Calculated properties

Ti₃C₂Si in P6₃/mmc, no. 194, +3% biaxial strain parallel to (0001); r2SCAN+rVV10; DOS within ~0.4 eV of E_F: 0.315 states/eV per atom